Calculated properties

We ran r2SCAN+rVV10 on the reaction N-AlEt2* + NH3 → N-AlEt(NH2)* + C2H6 (co-reactant's ligand exchange; following N-H* + AlEt3 → N-AlEt2* + C2H6; the grafted Al is bonded to one N and two NH2 of the surface) on β-Si3N4(0001) bearing 6.0 NH2 groups and 6.0 NH groups per nm² (periodic surface cell, 1.50 nm²) and found that its d_Al-N (new bond, final state) is 1.86 Å.

When the reaction N-H* + AlMe3 → N-AlMe2* + CH4 (first ligand exchange) on α-cristobalite SiO2(101) slab with 4.9 surface NH2 sites per nm² (slab area 1.63 nm² per cell) is calculated with r2SCAN+rVV10 (remark: the surface is metastable, as it has a lower form), the d_Al–N (newly formed bond, final state) is 1.80 Å.

We ran r2SCAN+rVV10 on the reaction N-AlCl2* + N2H4 → N-AlCl(NHNH2)* + HCl (co-reactant's ligand exchange; following N-H* + AlCl3 → N-AlCl2* + HCl; the grafted Al is bonded to one N and two NH2 of the surface) on AlN(10-10) with NH2 on every surface Al and H on every surface N, one per atom (periodic surface cell, 0.93 nm²) and found that its d_Al-N (new bond, final state) is 1.84 Å.